First-principles data

compound, space group, system, functional, remark, result
PtCu6Al7, No. 10, -, BEEF-vdW, -, mean atomic volume 13.8 Å^3/atom
Ta2SnS4Se2, P3m1, -, DFT-LDA, doubtful: it includes the strain energy of another functional's geometry, E_form -0.75 eV atom⁻¹
ZrNbSiGe, No. 47, under biaxial strain of -1% in the (100) plane, DFT (PBEsol), -, mean atomic volume 16.8 Å^3/atom
MnCoNi2Al4, No. 123, -, HISS, -, computed VBM–CBM gap 0.00 eV
Sc4PdNi3, No. 166, -, r2SCAN meta-GGA, -, E_form -0.59 eV atom⁻¹
RbReO4, I41/a, "+3% biaxial strain in the (100) plane, other dimensions held", PBEsol0, -, computed direct band gap 6.473 eV
ErCoC, No. 131, +1.6% uniaxial strain parallel to [100], MACE-MPA-0 (machine-learned potential), -, mean atomic volume 14.8 Å^3/atom
ordered MgPt2Al0.5Ga1.5, No. 25, -, PET-OMAD-S (machine-learned potential), -, mean atomic volume 16.6 Å^3/atom